DFT results

At the r2SCAN level, an O–O defect pair (O_i–O_i) in cubic yttrium sesquioxide in Ia-3, no. 206 (charge 0, C1 symmetry, local vibrational mode: the highest of 2, mainly a stretch of O-O) shows a share of the mode's kinetic energy (on an O 1.47 Å from the defect's O) of 0.59, a share of the mode's kinetic energy (on the defect's O with the shorter distance to its nearest O) of 0.40 and an angle of the motion from a ⟨111⟩ direction (for the defect's O with the shorter distance to its nearest O) of 8 degrees.
According to r2SCAN, a Li–N defect pair (Li_Ga–N_O) in beta-gallium sesquioxide in C2/m, no. 12 (charge +2, at a 3-fold site of O and a 4-fold site of Ga, C1 symmetry, local vibrational mode: the highest of 3) has a share of the mode's kinetic energy (on the defect's N) of 0.59, a share of the mode's kinetic energy (on an O 1.34 Å from the defect's N) of 0.24 and a share of the mode's kinetic energy (on an O 1.35 Å from the defect's N) of 0.17.
At the r2SCAN level, a Si–vacancy defect pair (Si_As–V_As) in zinc-blende gallium monoarsenide (charge 0, C1 symmetry, local vibrational mode: the 2nd highest of 3) shows a share of the mode's kinetic energy (on the defect's Si) of 0.80, a share of the mode's kinetic energy (on a Ga 2.37 Å from the defect's Si, the higher in share of 2 such) of 0.10, a share of the mode's kinetic energy (on a Ga 2.37 Å from the defect's Si, the lower in share of 2 such) of 0.10 and an angle of the motion from a ⟨110⟩ direction (for the defect's Si) of 3 degrees.
At the r2SCAN level, a vacancy–H defect pair (V_P–H_i) in zinc-blende gallium monophosphide (charge -1, Cs symmetry, local vibrational mode: the 3rd highest of 3, a bend or wag of H across its bond to Ga) (remark: less sure, as it changed much with one k-point) shows a share of the mode's kinetic energy (on the defect's H) of 0.92, a share of the mode's kinetic energy (on a Ga 1.60 Å from the defect's H) of 0.03 and an angle of the motion from a ⟨111⟩ direction (for the defect's H) of 27 degrees.
At the r2SCAN level, Sc on Si's site next to interstitial O in 4H-SiC in P63mc (4H polytype, charge 0, Cs symmetry, local vibrational mode: the highest of 2, mainly a stretch of C-O) shows a share of the mode's kinetic energy (on a C 1.36 Å from the defect's O) of 0.50, a share of the mode's kinetic energy (on the defect's O) of 0.47 and an angle of the motion from the c axis (for the defect's O) of 84 degrees.
According to r2SCAN, C on O's site next to Mg on Hf's site in HfO2 in Pca21 (charge +1, at a 3-fold site of O, C1 symmetry, local vibrational mode: the highest of 2) has a share of the mode's kinetic energy (on the defect's C) of 0.69, a share of the mode's kinetic energy (on an O 1.40 Å from the defect's C) of 0.22 and a share of the mode's kinetic energy (on an O 1.42 Å from the defect's C) of 0.07.
According to r2SCAN, Al on Zn's site next to Li on Zn's site in zinc-blende ZnSe in F-43m (charge 0, Cs symmetry, local vibrational mode: the 6th highest of 6) has a share of the mode's kinetic energy (on the defect's Al) of 0.82, a share of the mode's kinetic energy (on a Se 2.42 Å from the defect's Al, the higher in share of 2 such) of 0.07, a share of the mode's kinetic energy (on a Se 2.42 Å from the defect's Al, the lower in share of 2 such) of 0.07 and an angle of the motion from a ⟨110⟩ direction (for the defect's Al) of 0 degrees.
According to r2SCAN, a B–Y defect pair (B_Si–Y_Hf) in zircon-type hafnium(IV) silicate (charge 0, Cs symmetry, local vibrational mode: the 3rd highest of 3, in a phonon gap) has a share of the mode's kinetic energy (on an O 1.54 Å from the defect's B) of 0.27, a share of the mode's kinetic energy (on an O 1.52 Å from the defect's B) of 0.24, a share of the mode's kinetic energy (on the defect's B) of 0.23, a share of the mode's kinetic energy (on an O 1.38 Å from the defect's B, the higher in share of 2 such) of 0.11, a share of the mode's kinetic energy (on an O 1.38 Å from the defect's B, the lower in share of 2 such) of 0.11 and an angle of the motion from the c axis (for the defect's B) of 4 degrees.